Computed values

crystal	case	functional	remark	average interatomic distance in the bonds that stretch [Å]
α-cristobalite SiO2(101) surface with 4.9 single silanol groups per nm²	band of the O-H stretch of hydrogen-bonded OH bonded to Si (the lower in wavenumber of 2 such; one mode per cell) at the reacting site after the step Hf-O-H* + GaMe3 → Hf-O-GaMe2* + CH4 (earlier: HfCl4 binds at O-H and loses Cl as HCl, then H2O replaces the grafted group's Cl with OH, releasing HCl (three times)), 1.6 nm² cell	rev-vdW-DF2	the product may have lower forms	1.011